SrCu6Sb2 [P4/mmm, no. 123] by DFT (r2SCAN) => L* value 76, a* (CIELAB colour) 0.00, b* 10, chroma C* 10
Nb2CoGa3 [P6_3/mmc, no. 194] by DFT (r2SCAN) => enthalpy of formation -0.39 eV atom⁻¹
Sr3(BO3)P [P63/mmc] by DFT (r2SCAN) => single-crystal elastic constant C11 146 GPa, single-crystal elastic constant C12 38.4 GPa, single-crystal elastic constant C13 29.9 GPa, single-crystal elastic constant C33 82.1 GPa, single-crystal elastic constant C44 33.8 GPa
RhCu2Al7 [P4/mnc] by DFT (r2SCAN) => ε2 at 3 eV excluding the intraband (Drude) term 21, ε2 at 5 eV excluding the intraband (Drude) term 6.5
Mg2GeI6 [P-31m, no. 162] by r2SCAN+rVV10 shifted to the HSE06 gap => absorption threshold for vertical transitions at α = 1 μm⁻¹ 3.60 eV, computed absorption edge offset above Eg 0.19 eV, absorption threshold for vertical transitions at α = 10 μm⁻¹ 3.68 eV, direct-transition absorption coefficient α(589 nm) 0.00 per μm, ideal PCE at 0.5 μm absorber thickness (direct transitions only) 0.9 %
MgCr2F12 [P-1] by r2SCAN+U+rVV10 => single-crystal elastic constant C45 -1.9 GPa, single-crystal elastic constant C46 -0.9 GPa, single-crystal elastic constant C56 -1.6 GPa
Nb5Ru6Pd [Immm, no. 71] by DFT (r2SCAN) => Bader volume averaged over Nb sites 12.8 Å^3, Bader volume averaged over Ru sites 17.7 Å^3, Bader volume averaged over Pd sites 16.5 Å^3
Sc2Ir3PtSi4 [P-4m2, no. 115] by DFT (r2SCAN) => reflectance at a wavelength of 450 nm 41 %, reflectance at a wavelength of 550 nm 45 %, reflectance at a wavelength of 633 nm 54 %, reflectance at a wavelength of 650 nm 56 %